First-principles data

Crystal & Symmetry & Method & Plasma frequency [eV] & Rms Fermi velocity [×10⁵ m/s] & Resistivity times mean free path [×10⁻¹⁶ Ω m²] & Lowest plasma frequency [eV] & Highest plasma frequency [eV] & Resistivity times mean free path along best axis [×10⁻¹⁶ Ω m²] \\
\hline
RhMoNb2 & P4/mmm & r²SCAN & 5.14 & 4.62 & 9.23 & 5.10 & 5.15 & 8.96 \\